Simulation summary

[DFT (LDA)] Sb2Te3, 2D sheet: conduction band minimum below the vacuum level = 4.42 eV
[hybrid DFT (HSE06)] GeSb2Se4, 2D sheet (remark: doubtful): conduction band minimum below the vacuum level = 5.27 eV
[HSE06@PBE] Bi2SeTe2, sheet (remark: doubtful): conduction band minimum below the vacuum level = 4.71 eV
[DFT (LDA)] Zr2SnPtSe8, 2D sheet: conduction band minimum below the vacuum level = 5.34 eV